Computed values

- Na2SrGeO4 [I-42m, #121]: DFT (r2SCAN) formation energy -2.2 eV/atom
- LiHgGaF6 [P-31c, #163]: DFT (r2SCAN) formation energy -2.6 eV/atom
- Li2PbBi [Fm-3m, #225]: DFT (r2SCAN) formation energy -0.4 eV/atom
- PdZrSe2S2 [P-3m1, #164]: r2SCAN+rVV10 formation energy -1.0 eV/atom
- Li7Ag2As3 [I-4m2, #119]: hybrid DFT (HSE06) formation energy -0.6 eV/atom
- K4OI2 [I4/mmm]: r2SCAN+rVV10 formation energy -1.5 eV/atom
- Nb2MoSnH2 [P42/mmc, #131]: DFT (r2SCAN) formation energy -0.1 eV/atom
- NaIrCdH6 [F-43m, #216]: DFT (r2SCAN) formation energy -0.3 eV/atom
- Hf4TiSi3O16 [Cm, #8]: r2SCAN+rVV10 formation energy -3.5 eV/atom
- YCdPb [I4/mmm, #139]: DFT (PBEsol) formation energy -0.4 eV/atom
- TaI2Br3 [Pmmn, #59]: rev-vdW-DF2 formation energy -0.7 eV/atom
- Li2PdCl6 [P-31m, #162]: r2SCAN+rVV10 formation energy -1.2 eV/atom